Calculated properties

Calculations on In2GaSb3 [I-4m2] with r2SCAN+rVV10 yield a B0 of 49 GPa.